Computed values

Rh(acac)3/purge/O$_3$/purge/H$_2$/purge recipe for thermal ALD of Rh on Rh(211), doses: 10 Pa for 2 s then 100 Pa for 10 s then 100 Pa for 10 s, with 5 s purges, acac: acetylacetonate by a mean-field microkinetic model on r²SCAN+rVV10//rev-vdW-DF2 (worse than guessing on published processes) (remark: this model missed its lab check; every site acts as a step edge in the model; the model has no sink for the precursor's carbon, so any that stays limits growth; saturation is unsure, as dense layers rebuild the surface; the slab's lower magnetic state isn't used; self-limited growth) → net Rh growth per cycle (200 °C) 0.88 atoms/nm², net Rh growth per cycle (300 °C) 1.0 atoms/nm², net Rh growth per cycle (400 °C) 1.1 atoms/nm²